r²SCAN predicts that Sr2Rh2Ga (space group Immm) has an imaginary part of the interband dielectric function at 0.5 eV of 37, an imaginary part of the interband dielectric function at 0.75 eV of 23, an imaginary part of the interband dielectric function at 1 eV of 19, an imaginary part of the interband dielectric function at 1.25 eV of 12, an imaginary part of the interband dielectric function at 1.5 eV of 10 and an imaginary part of the interband dielectric function at 2 eV of 13.